Simulation summary

LaYCu2Hf4N8 (space group Amm2) | vdW-DF-cx (remark: doubtful: it includes the strain energy of another functional's geometry) | excess enthalpy over a mechanical mixture of Cmcm LaCuHf2N4 and Cmcm YCuHf2N4 3.392 meV atom⁻¹